Computed values

r2SCAN on HSE06 geometries predicts that B on Mg's site next to Li on Mg's site in MgO (space group Fm-3m) (charge +1, spin 1/2, about Cs symmetry, nucleus: Mg with 6 O at 2.04 to 2.14 Å, 2.14 Å from the atom with the most spin, mean of 2 alike) (remark: HSE06, which gave the structure, may spread the hole too far; the isotropic part lacks core polarization) has an isotropic hyperfine constant a(²⁵Mg) of 2.11 MHz and a b(²⁵Mg) = (A∥ − a)/2 of -0.12 MHz.